r²SCAN predicts that Li3AlSiO5 in Pna21 has a wavenumber of the most intense Raman band of 879 cm-1, a strongest Raman peak area as % of total spectral area of 11, a Raman scattering efficiency of the most intense mode of 6.7 ×10⁻⁹ per cm per sr, a summed Raman efficiency ΣS_i (all peaks) of 63 ×10⁻⁹ per cm per sr and an isotropic average of the electronic dielectric tensor of 2.60.